Simulation summary

With PET-MAD-S 1.6 (machine-learned potential), we obtain for Pb4SeS2Te (Pmmm) a mean atomic volume of 29.6 Å³/atom.